First-principles data

Within DFT-r2SCAN, Rh$_{6}$As$_{3}$P in No. 42 (remark: doubtful: the cell and its end members may not have kept one structure) is found to have an E$_{mix}$ (ref. Rh$_{3}$P$_{2}$ and Rh$_{3}$As$_{2}$, both P$\bar{4}$m2) of -2.154 meV atom⁻¹.
Within SCAN, Rh6AsP3 in Fmm2 (remark: doubtful: it includes the strain energy of another functional's geometry) is found to have an E$_{mix}$ (ref. Rh$_{3}$P$_{2}$ and Rh$_{3}$As$_{2}$, both P$\bar{4}$m2) of 0.839 meV atom⁻¹.
Within SCAN, Rh$_{3}$AsP in No. 24 (remark: doubtful: it includes the strain energy of another functional's geometry) is found to have an E$_{mix}$ (ref. Rh$_{3}$P$_{2}$ and Rh$_{3}$As$_{2}$, both P$\bar{4}$m2) of 2.129 meV atom⁻¹.